Zn2CdTe3(100) (Cmc21, #36), film thickness 19.7 Å / SG4 (remark: doubtful: it includes the strain energy of another functional's geometry) / surface energy: 0.24 J/m²
Ir7Rh3(010) (C2/m, #12), film thickness 3.8 Å / PET-OMat-S (machine-learned potential) / surface energy: 2.67 J/m²
Li2Ba2PSb (P-6m2), (11-20) surface, 7.0 Å film / LDA (remark: doubtful: it includes the strain energy of another functional's geometry) / surface energy: 0.77 J/m²
ZrTiPd2 (P4/mmm), (110) surface, 6.5 Å film / PBEsol / surface energy: 1.71 J/m²
La3AuS6(110) (P-1, #2), film thickness 7.1 Å / HSE06 / surface energy: 0.54 J/m²
Pb3SeTe2(100) (Pmmn, #59), film thickness 8.9 Å / LDA (remark: doubtful: it includes the strain energy of another functional's geometry) / surface energy: 0.47 J/m²
Ag2GeTe3(010) (Cmc21, #36), film thickness 7.6 Å / PBEsol / surface energy: 0.18 J/m²
FeCo3Ni3(11-20) (R3m, #160), film thickness 6.1 Å / PBEsol / surface energy: 2.77 J/m²
Ta2Nb5(10-11) (R-3m, #166), film thickness 7.9 Å / LDA (remark: doubtful: it includes the strain energy of another functional's geometry) / surface energy: 2.75 J/m²
Hf3Co2Au3(10-10) (P-62m, #189), film thickness 12.0 Å / PBEsol / surface energy: 2.46 J/m²
Ba2HgO2Br2(010) (C2/m, #12), film thickness 6.4 Å / PBEsol / surface energy: 0.49 J/m²
Cu2ZnSnSeTe3 (Cm), (010) surface, 8.5 Å film / HSE06 (remark: doubtful: it includes the strain energy of another functional's geometry) / surface energy: 0.45 J/m²
CsBiN (C2/m), (110) surface, 9.2 Å film / vdW-DF3-opt2 (remark: doubtful: it includes the strain energy of another functional's geometry) / surface energy: 0.28 J/m²
LaZnAl (C2/m), (100) surface, 7.6 Å film / r2SCAN / surface energy: 1.26 J/m²
MnAl2Ge (Cmcm), (001) surface, 15.7 Å film / HSE12 (remark: doubtful: it includes the strain energy of another functional's geometry) / surface energy: 1.27 J/m²
ordered Hg0.5Zn0.5S(010) (Pna21, #33), film thickness 11.9 Å / LDA (remark: doubtful: it includes the strain energy of another functional's geometry) / surface energy: 0.50 J/m²